Calculated properties

Q: What does PBEsol give for interstitial B at the coincidence interface of RuAl(110) with O-terminated α-quartz SiO2(0001) (one solute atom per 1.26 nm², matched at 10:6 surface cells, rotated by 0°, SiO2 strained by 1.1% and -1%) (remark: not checked against measurements; an idealized interface, with no sites tried inside the SiO2; the partner has distorted; a lower, rearranged form isn't counted; the interface was relaxed in a higher electronic state)?
A: The segregation energy at the most stable site, relative to an interstitial site in bulk RuAl (negative = favourable) is -1.23 eV.